Calculated properties

We ran r²SCAN (on a learned potential's structures, which DFT didn't relax again where its forces were small, with any size correction from that potential's own relaxations) on beta-Ga2O3 (C2/m) and found that its O vacancy migration barrier along the lowest-energy path is 1.34 eV.
When B2GeNiO6 (R-3) (ion: O, by: vacancy, directions: 1) is calculated with r²SCAN+U (on a learned potential's structures, which DFT didn't relax again where its forces were small, with any size correction from that potential's own relaxations), the O vacancy migration barrier along the lowest-energy path is 1.34 eV.
When FeO6Sr2Ta (P21/c) is calculated with r²SCAN (on a learned potential's structures, which DFT didn't relax again where its forces were small, with any size correction from that potential's own relaxations) (remark: here with no correction for the supercell's size), the O vacancy migration barrier along the lowest-energy path is 0.89 eV.
We ran r²SCAN+U+rVV10 (on a learned potential's structures, which DFT didn't relax again where its forces were small, with any size correction from that potential's own relaxations) on MoO4Sr2 (Cmce) (ion: O, by: vacancy, directions: 1) (remark: here with no correction for the supercell's size) and found that its O vacancy migration barrier along the lowest-energy path is 0.53 eV.
We ran r²SCAN (on a learned potential's structures, which DFT didn't relax again where its forces were small, with any size correction from that potential's own relaxations) on Al5La3O12 (Ia-3d) (ion: O, by: vacancy, directions: 1) and found that its O vacancy migration barrier along the lowest-energy path is 1.27 eV.
When AlLa4LiO8 (Cmmm) is calculated with r²SCAN (on a learned potential's structures, which DFT didn't relax again where its forces were small, with any size correction from that potential's own relaxations), the O vacancy migration barrier along the lowest-energy path is 0.81 eV.
We ran r²SCAN+U (on a learned potential's structures, which DFT didn't relax again where its forces were small, with any size correction from that potential's own relaxations) on Cu2MgO3 (Pmmn) (remark: here with no correction for the supercell's size) and found that its O vacancy migration barrier along the lowest-energy path is 1.43 eV.
We ran r²SCAN+U+rVV10 (on a learned potential's structures, which DFT didn't relax again where its forces were small, with any size correction from that potential's own relaxations) on As2MoO7 (P21/c) (remark: here with no correction for the supercell's size) and found that its O vacancy migration barrier along the lowest-energy path is 1.52 eV.
When baddeleyite-type tantalum oxynitride is calculated with r²SCAN (on a learned potential's structures, which DFT didn't relax again where its forces were small, with any size correction from that potential's own relaxations), the O vacancy migration barrier along the lowest-energy path is 1.04 eV.
We ran r²SCAN (on a learned potential's structures, which DFT didn't relax again where its forces were small, with any size correction from that potential's own relaxations) on pyrochlore scandium pyrogermanate and found that its O vacancy migration barrier along the lowest-energy path is 0.44 eV.
When CuCr2O4 (I41/amd) is calculated with r²SCAN+U (on a learned potential's structures, which DFT didn't relax again where its forces were small, with any size correction from that potential's own relaxations), the O vacancy migration barrier along the lowest-energy path is 1.42 eV.